DFT results

DFT-r2SCAN predicts that Au$_5$PtSr$_6$ [Cmmm] has a nearest-neighbour bond length d(Sr–Pt) of 3.22 Å and a nearest-neighbour bond length d(Sr–Au) of 3.24 Å.